Q: What does HSE06 on r2SCAN geometries give for a Zn atom (bonded to 4 O; 3.99 Å from the defect) at an O vacancy holding one H (charge +1; as H on metal; the missing O was bonded to 2 In and 1 Ga; nearest metals In at 2.1 Å, In at 2.2 Å, Ga at 2.9 Å, Zn at 3.8 Å and Zn at 4.1 Å) in low-density non-crystalline InGaZnO₄ (mass density 5.53 g/cm³) (remark: such values missed their lab check; a learned potential made the glass)?
A: The zinc-67 quadrupolar coupling C_Q is -24.1 MHz.